{"formula": "Ti₅Zn", "sg": "#187", "case": "constrained to the MgTi₅ lattice", "xc": "DFT-PBEsol", "density of electronic states g(E) within roughly 0.2 eV on either side of the Fermi level [states/eV per atom]": 1.046, "direction-averaged Drude plasma frequency [eV]": 3.153, "unscreened plasma energy in the basal plane [eV]": 3.542, "c-axis Drude plasma frequency [eV]": 2.176, "ρ × λ (directional average) [10⁻¹⁶ Ω m²]": 15.43, "ρ0λ within the basal plane [10⁻¹⁶ Ω m²]": 12.40}
{"formula": "Pt₂Nb", "sg": "#191", "case": "pressure: 12 GPa", "xc": "PET-OMAD-S (machine-learned potential)", "lowest zone-centre optic mode frequency (negative when imaginary) [cm-1]": 75.90}